DFT results

We ran HSE03 on ordered Ga2.5Al0.5NAs2 in Cm and found that its density of states within about 0.4 eV of the Fermi level is 0.019 states/eV per atom.